Computed values

DFT-PBEsol run on tetragonal Al3Zn4AgBa2 [P-4m2] finished: DOS within ~0.4 eV of E_F = 0.535 states/eV per atom
r²SCAN+rVV10 run on TiNb6Ga [Amm2] finished: DOS within ~0.4 eV of E_F = 0.990 states/eV per atom
DFT-HSE06 run on tetragonal Al12Mo2NbTi [I4/mmm], neutral molybdenum vacancy (V_Mo), simulation box of 32 atoms finished: DOS within ~0.4 eV of E_F = 0.185 states/eV per atom
r²SCAN+rVV10 run on orthorhombic Al4CuNi2Ir [Pmm2], neutral nickel vacancy (V_Ni) (site 2 of 4), simulation box of 32 atoms finished: DOS within ~0.4 eV of E_F = 0.304 states/eV per atom
r²SCAN+rVV10 run on tetragonal InPd4PtGe [P4/mmm], neutral palladium on the germanium site (Pd_Ge), simulation box of 28 atoms finished: DOS within ~0.4 eV of E_F = 0.620 states/eV per atom
DFT-HSE06 run on hexagonal FeBa3N3 [P6_3/m], carbon on the nitrogen site (C_N), 1-in-12 replacement finished: DOS within ~0.4 eV of E_F = 0.119 states/eV per atom, spin polarization near E_F = -28.83 %, net μ_spin per cell = 0.991 μ_B, largest atomic spin magnetic moment = 1.834 μ_B
DFT-r2SCAN run on CrB-type ScSi [Cmcm], Hf substituting for Sc, 1 in 14 finished: DOS within ~0.4 eV of E_F = 0.476 states/eV per atom
DFT-HSE06 run on Hf2Pd9Bi [P4/mmm], neutral Bi-on-Pd antisite (site 1 of 4), 24-atom cell finished: DOS within ~0.4 eV of E_F = 0.243 states/eV per atom
SG4 run on trigonal In3NiPt2La3 [P31m], neutral platinum vacancy (V_Pt), simulation box of 27 atoms finished: DOS within ~0.4 eV of E_F = 0.722 states/eV per atom
DFT-r2SCAN run on rhombohedral MoVTi2C4 [R3m], manganese on the vanadium site (Mn_V), 1-in-4 replacement finished: DOS within ~0.4 eV of E_F = 0.326 states/eV per atom, spin polarization near E_F = 6.48 %, largest atomic spin magnetic moment = 2.567 μ_B
DFT-r2SCAN run on tetragonal Al4AuPt3Y2 [P-4m2], palladium on the platinum site (Pd_Pt) (4-fold site), 1-in-12 replacement finished: DOS within ~0.4 eV of E_F = 0.551 states/eV per atom
DFT-PBEsol run on monoclinic SnLa4PTe2 [P2/m] finished: DOS within ~0.4 eV of E_F = 0.380 states/eV per atom
DFT-HSE06 run on TiV5 [C2/m], Sc substituting for Ti, 1 in 4 finished: DOS within ~0.4 eV of E_F = 0.898 states/eV per atom
DFT-r2SCAN run on hexagonal AlPtHf [P-62c] finished: DOS within ~0.4 eV of E_F = 0.358 states/eV per atom
optB86b-vdW run on tetragonal GaInCa2N2 [P4mm], ytterbium on the calcium site (Yb_Ca) (site 1 of 2), 1-in-8 replacement finished: DOS within ~0.4 eV of E_F = 0.110 states/eV per atom
DFT-r2SCAN run on La2Pt3InGa4 [P-4m2], neutral In-on-La antisite, 30-atom cell finished: DOS within ~0.4 eV of E_F = 0.484 states/eV per atom
optB88-vdW run on SrCu3O4 [Pm-3n], Ga substituting for Cu, 1 in 12 finished: DOS within ~0.4 eV of E_F = 0.390 states/eV per atom
r²SCAN+SOC run on monoclinic Sc6Te3SeS2 [C2/m], neutral scandium on the tellurium site (Sc_Te) (site 2 of 2), simulation box of 36 atoms finished: DOS within ~0.4 eV of E_F = 0.589 states/eV per atom
r²SCAN+SOC run on cubic InPt4Ba [F-43m] (remark: doubtful) finished: DOS within ~0.4 eV of E_F = 0.390 states/eV per atom
DFT-PBEsol run on tetragonal Pt6Mg2B [P4/mmm] finished: DOS within ~0.4 eV of E_F = 0.522 states/eV per atom
r²SCAN+rVV10 run on Heusler HfPd2Sn [Fm-3m] finished: DOS within ~0.4 eV of E_F = 0.371 states/eV per atom
DFT-PBEsol run on In3Al5P6Sb2 [Cm], neutral In vacancy (site 1 of 3), 48-atom cell finished: DOS within ~0.4 eV of E_F = 0.179 states/eV per atom
DFT-HSE06 run on rhombohedral InZnRhSr [R3m], neutral indium on the zinc site (In_Zn), simulation box of 32 atoms (remark: doubtful: the average over energy may be far from the value at the Fermi level itself, and can even change the other way) finished: DOS within ~0.4 eV of E_F = 0.447 states/eV per atom
DFT (LDA) run on hexagonal CrTiAs [P-62m] finished: DOS within ~0.4 eV of E_F = 0.745 states/eV per atom
OFR2 run on monoclinic Pt2SnHfSe8 [C2/m], neutral selenium vacancy (V_Se) (site 2 of 4), simulation box of 24 atoms finished: DOS within ~0.4 eV of E_F = 0.238 states/eV per atom
DFT-PBEsol run on cubic SnAlV6 [Pm-3], germanium on the aluminum site (Ge_Al), 1-in-4 replacement finished: DOS within ~0.4 eV of E_F = 1.369 states/eV per atom, spin polarization near E_F = -2.01 %, net μ_spin per cell = 1.448 μ_B, largest atomic spin magnetic moment = 0.048 μ_B
DFT-r2SCAN run on monoclinic La6SiP2S3 [C2/m], neutral phosphorus vacancy (V_P), simulation box of 36 atoms finished: DOS within ~0.4 eV of E_F = 0.396 states/eV per atom
DFT-HSE06 run on cubic Cu6MgO8 [Fm-3m], neutral copper vacancy (V_Cu), simulation box of 30 atoms finished: DOS within ~0.4 eV of E_F = 0.318 states/eV per atom
DFT-PBEsol run on rhombohedral RhTi3Hf2 [R-3m], neutral rhodium vacancy (V_Rh), simulation box of 24 atoms finished: DOS within ~0.4 eV of E_F = 1.314 states/eV per atom
r²SCAN+rVV10 run on tetragonal Co2BaGe2 [I4/mmm], zinc on the cobalt site (Zn_Co), Zn doping level: 25% finished: DOS within ~0.4 eV of E_F = 0.581 states/eV per atom, spin polarization near E_F = -9.79 %, net μ_spin per cell = 2.816 μ_B, largest atomic spin magnetic moment = 1.317 μ_B
r²SCAN+SOC run on rhombohedral InRh8Ca3 [R3m] finished: DOS within ~0.4 eV of E_F = 0.935 states/eV per atom
r²SCAN+SOC run on tetragonal Sn3ZnIr4Sr2 [P-4m2] finished: DOS within ~0.4 eV of E_F = 0.419 states/eV per atom